## adsorbate-free Mo(110), band of the rock of CH2 bonded to C and Ru (mixed with the rock of CH3 bonded to C; the lower in wavenumber of 2 such; one mode per cell) at the reacting site after the step Ru(dmbd)(CO)3 → Ru(dmbd)(CO)2* + CO* (dmbd = 2,3-dimethylbutadiene), 1.1 nm² surface cell
GGA-PBEsol results
remark: such values missed their lab check in r2SCAN+rVV10; the product may have lower forms
harmonic vibrational wavenumber ν̃: 951 1/cm

## amorphous HfO2/monolayer WS2 stack, O atom (bonded to 3 Hf at 1.99 to 2.12 Å; 3.9 Å from the defect's centre; 3.3 Å into the amorphous HfO2 from the interface) at an O vacancy (charge +2; 2.1 Å into the amorphous HfO2 from the interface) in a stack
HSE06 ΔSCF on HSE06+D3(BJ) geometries results
remark: atoms' shifts narrowly missed their lab check; one small model of the interface; includes a wider rearrangement of the stack
O 1s BE shift (reference: mean peak position inside the amorphous HfO2, defect absent): 0.85 eV

## Si(100)-(2×1), with one H on each dimer atom, reaction Si-H* + InCp → Si-In* + CpH (ligand exchange on a hydrogen-ended surface), 1.18 nm² cell
HSE06-D3(BJ)//r²SCAN+rVV10 results
remark: not checked against measurements
reactant adsorption energy (negative if bound): -0.43 eV
E(separated products) − E(separated reactants): 0.48 eV
reaction energy from isolated reactants to adsorbed products (before desorption): -0.05 eV
volatile by-product desorption energy: 0.53 eV

## bare Ge(100) in the p(2×2) buckled-dimer reconstruction, Cl atom (bonded to Ge of the surface) of the adsorbed product of the step ZrCl4 → ZrCl3* + Cl*, areal coverage of 0.78 per square nanometer
PBEsol ΔSCF on r²SCAN+rVV10 geometries results
remark: not checked against measurements; the product may have lower forms
Cl 2p3/2 binding energy shift relative to Cl bonded to Zr in gas-phase ZrCl4: -2.99 eV